Calculated properties

Tl4UO5 (I4/m) | DFT-r2SCAN | r2SCAN band gap without spin-orbit coupling 1.44 eV